We ran DFT-r2SCAN on Mn6Ga2N (space group #123) and found that its local magnetic moment on Ga is -0.06 Bohr magnetons and its local magnetic moment on N is -0.04 Bohr magnetons. We ran r2SCAN+rVV10 on BaAl2Te4 (space group P4/nbm) and found that its m_e* is 0.33 m_0.